Calculated properties

Crystal	Symmetry	Case	Theory	Remark	Result
monoclinic Ta2W2Se7S	Pm	2 + 2 superlattice	PBE+D3(BJ)	-	atomic volume 20.3 Å³/atom
SnBiSbTe4	-	isolated sheet, two layers, turned 180°, Te over a deeper Te	WC	-	IP 4.87 eV
monoclinic K4Cl2IBr	P2/c	2 + 2 superlattice	PBE	doubtful	hole effective mass (harmonic mean over directions) 2.288 m_0
SnS2	-	isolated sheet, two layers, parallel, S over Sn	r²SCAN+rVV10	-	calculated E_g (direct) 1.879 eV
hexagonal TaNb5C3N3	P-62m	2 + 2 superlattice	SevenNet-0 (machine-learned potential)	-	G_VRH 87.48 GPa; Hill-averaged Young's modulus 237.1 GPa; stiffness matrix element C11 383.7 GPa; stiffness matrix element C12 239.5 GPa; stiffness matrix element C13 195.8 GPa; stiffness matrix element C33 424.7 GPa
monoclinic CoPdNi2Ge2Si2	Pm	2 + 2 superlattice	PBEsol	-	average distance from Pd to its 10 nearest neighbors 2.618 Å; average distance from Co to its 10 nearest neighbors 2.520 Å
HfScN2	P4/mmm	1 + 1 superlattice	r2SCAN	-	electronic density of states near the Fermi level (within about 0.4 eV) 0.206 states/eV per atom
ZrNbCN	P4/mmm	3 + 3 superlattice	PBE	-	electronic density of states near the Fermi level (within about 0.4 eV) 0.387 states/eV per atom